Computed values

formula  symmetry  case  functional  result
TiPdCu  I4mm  lattice parameters set to HfPdCu values  HISS+SOC  mean density of states in a window of roughly ±0.2 eV centred on E_F 0.347 states/eV per atom; avg. Fermi velocity v_F 4.960 10⁵ m/s
Ba2CuZnAl2  P-6m2  -  HSE06  mean density of states in a window of roughly ±0.2 eV centred on E_F 0.740 states/eV per atom
IrNiSi4  R-3m  -  PBEsol  mean density of states in a window of roughly ±0.2 eV centred on E_F 0.222 states/eV per atom; arithmetic mean of the Voigt and Reuss shear moduli 45.35 GPa; Hill-averaged Young's modulus 125.3 GPa; elastic stiffness constant C11 237.1 GPa; elastic stiffness constant C12 145.2 GPa; elastic stiffness constant C13 138.6 GPa
Ti2RhPtPb2  P-6m2  -  r²SCAN  mean density of states in a window of roughly ±0.2 eV centred on E_F 0.692 states/eV per atom